Simulation summary

Within rev-vdW-DF2, AlGeHSr [P3m1, no. 156] (+2% biaxial strain parallel to (10-10)) is found to have a mean electron mass of 0.21 electron masses. Within HLE17, Bi2O6Pb [P-31m, no. 162] is found to have a mean electron mass of 0.43 electron masses. Within r2SCAN, ordered Mg0.5Cd0.5Se [P4/mmm, no. 123] is found to have a bulk modulus of 69 GPa. Within rev-vdW-DF2, LaSnTe3 [P-31m, no. 162] is found to have a theoretical band gap of 0.42 eV.